At the PBE level, neutral O at an interstitial site in CNTi2 (R-3m, No. 166) (28-atom supercell) shows a DOS within ~0.4 eV of E_F of 0.311 states/eV per atom.
According to r2SCAN+rVV10, Al-site Fe (site 1 of 3) in Al4Cu2PtRu (Cmm2, No. 35) (25% Fe doping) has a DOS within ~0.4 eV of E_F of 0.347 states/eV per atom, a spin polarization around the Fermi energy of -8.79 %, a cell spin magnetic moment of 3.724 μ_B and a max. atomic spin moment m_s of 3.117 μ_B.
According to LDA, Ir-site Cu in CoIr2PdSi8 (Cmmm, No. 65) (substitution level 1/4) has a DOS within ~0.4 eV of E_F of 0.229 states/eV per atom.
At the PBEsol level, C-site Cl in CNNbTi (R3m, No. 160) (7.69% Cl doping) shows a DOS within ~0.4 eV of E_F of 0.364 states/eV per atom.
At the LDA level, N-site S in C3NTi4 (R-3m, No. 166) (substitution level 1/4) shows a DOS within ~0.4 eV of E_F of 0.234 states/eV per atom.
At the PBEsol level, AlCN3Nb2Ta (Pmm2, No. 25) shows a DOS within ~0.4 eV of E_F of 0.338 states/eV per atom.
According to r²SCAN, a neutral Ru vacancy in Ru3Sb (Pm-3m) (32-atom cell) has a DOS within ~0.4 eV of E_F of 1.495 states/eV per atom.
At the PBE level, neutral B at an interstitial site in Co3NiSi8 (Cmmm, No. 65) (24-atom supercell) shows a DOS within ~0.4 eV of E_F of 0.208 states/eV per atom.